Computed values

(2×1)-O/W(110) with 1/2 ML of O at 3-fold sites, reaction MoOCl4 → MoOCl3* + Cl*, surface cell area 1.13 nm², p = 10 Pa; transition-state theory on r2SCAN+rVV10 (remark: this method missed its lab check on sticking probabilities; a structure isn't fully relaxed; includes a rearrangement of the surface; with estimated vibrations); log10 of the site-normalized net reaction rate in s⁻¹ at 150 °C, with competing channels neglected: 4.2; log10 of the site-normalized net reaction rate in s⁻¹ at 250 °C, with competing channels neglected: 4.2; log10 of the site-normalized net reaction rate in s⁻¹ at 350 °C, with competing channels neglected: 4.1; log10 of the site-normalized net reaction rate in s⁻¹ at 450 °C, with competing channels neglected: 4.1
amorphous HfO₂ with 6.7 OH/nm², reaction Mo(PhEt)2 → Mo(PhEt)* + PhEt (Mo(PhEt)2 = bis(ethylbenzene)molybdenum), surface cell area 1.19 nm², p = 10 Pa; transition-state theory on HSE06-D3(BJ)//r2SCAN+rVV10 (remark: not checked against measurements; one patch of a glass that a learned potential made; with estimated vibrations); Arrhenius desorption energy E_des of the gaseous product, T = 250 °C: 0.77 eV; 250 °C desorption rate constant of the gaseous product, as log10(k/s⁻¹): 7.6
clean (100) surface of TiN, RuO4 adsorbed on a full inhibitor layer of 2,2,6,6-tetramethyl-3,5-heptanedione (enol) (bound by Hthd → C11H19O2* + ½ H2; 1.7 per nm²), surface cell area 1.78 nm², p = 10 Pa; transition-state theory on r2SCAN+rVV10 (remark: not checked against measurements; its electronic state is in doubt; with estimated vibrations); log10 of the equilibrium fractional coverage by the intact molecule at 250 °C, ignoring reactions: 0.0
bare copper(111), tris(dimethylamino)silane adsorbed on a full inhibitor layer of butanethiol (bound by BuSH → C4H9S* + ½ H2; 6.1 per nm²), less one molecule per cell,, in-plane cell area 1.48 nm²; optB88-vdW//r2SCAN+rVV10 (remark: not checked against measurements); E_ads of the molecule (negative = bound): -0.72 eV
bare ruthenium(0001), bis(cyclopentadienyl)cobalt adsorbed on a full inhibitor layer of aniline (bound by aniline → C6H6N* + ½ H2; 1.9 per nm²), in-plane cell area 1.57 nm²; transition-state theory on r2SCAN+rVV10 (remark: not checked against measurements; with estimated vibrations); activation energy for molecular desorption from the Arrhenius equation at 250 °C: 0.89 eV; base-10 logarithm of the Arrhenius A factor for non-dissociative desorption in s⁻¹ at 250 °C: 16.5; lg(k_des/s⁻¹), molecular desorption, T = 150 °C: 5.9; lg(k_des/s⁻¹), molecular desorption, T = 250 °C: 7.9; lg(k_des/s⁻¹), molecular desorption, T = 350 °C: 9.3
amorphous SiO₂ with 4.1 OH/nm², reaction [C8H17O3P]H* + Ru(EtCp)2 → [C8H17O3P]Ru(EtCp)* + EtCpH (Ru(EtCp)2 = bis(ethylcyclopentadienyl)ruthenium) at a full inhibitor layer of octylphosphonic acid (bound by OctPO3H2 + OH* → PC8H18O3* + H2O; 4.1 per nm²), less one molecule per cell,, surface cell area 1.45 nm², p = 10 Pa; transition-state theory on optB88-vdW//r2SCAN+rVV10 (remark: not checked against measurements; one patch of a glass that a learned potential made; the reference layer relaxed to a lower form; the separated products may be too high; the slab has a lower form; with estimated vibrations); Arrhenius desorption energy E_des of the gaseous product, T = 250 °C: 1.70 eV; 250 °C desorption rate constant of the gaseous product, as log10(k/s⁻¹): 4.1